HfZrO4 [Pc], Ga on Hf's site next to Ta on Hf's site, polar orthorhombic phase, Hf and Zr in alternate (001) planes, charge -1, spin 1/2, about C1 symmetry, nucleus: Zr with 7 O at 2.03 to 2.29 Å, 3.44 Å from the atom with the most spin
functional: DD-PBE0 on HSE06 geometries
remark: hardly checked against measurements for such a metal; the isotropic part lacks core polarization
axial hyperfine parameter b of ⁹¹Zr (defined by A∥ = a + 2b): -0.51 MHz

monoclinic ZrO2 [P21/c], N on O's site next to Ti on Zr's site, charge +2, spin 1/2, on the O site with 3 Zr at a mean 2.09 Å, about C1 symmetry, nucleus: Zr with 7 O at 2.07 to 2.28 Å, 3.12 Å from the atom with the most spin
functional: r²SCAN on HSE06 geometries
remark: hardly checked against measurements for such a metal; the isotropic part lacks core polarization; in a test radical the isotropic part was over 25% off the all-electron value
axial hyperfine parameter b of ⁹¹Zr (defined by A∥ = a + 2b): -1.94 MHz